Simulation summary

Task: estimate the r2SCAN+rVV10 + harmonic transition-state theory on rescaled rev-vdW-DF2 geometries and vibrations result for outward H diffusion at Mo(111) (most weakly bound H of a 15.5 atoms/nm² adlayer (8 per cell), others left on the surface, from its most stable site ≤2.15 Å deep to the most stable surface site, no tunneling) (remark: not checked against measurements; a lower route may have been missed; rough, as the saddle is mainly a motion of other atoms).
Answer: lg(k/s⁻¹) at 200 °C 11.5, lg(k/s⁻¹) at 300 °C 11.8 and lg(k/s⁻¹) at 400 °C 12.0